Calculated properties

ordered Ba0.5Ca0.5BiO2I in Amm2, (001) plane strained biaxially by +3%, remaining dimensions unchanged; r2SCAN meta-GGA (remark: without LO-TO splitting); top zone-centre optical mode: 511 cm^-1
Ti$_2$CaO$_5$ in #5; GGA-PBEsol (remark: without LO-TO splitting); top zone-centre optical mode: 834 cm^-1
MoMgN$_2$ in #194, [0001] axis strained uniaxially by +2%; GGA-PBEsol (remark: without LO-TO splitting); top zone-centre optical mode: 766 cm^-1
Ni$_5$Ti in #65, [001] axis strained uniaxially by -2%; MEAM (force field) (remark: without LO-TO splitting); top zone-centre optical mode: 351 cm^-1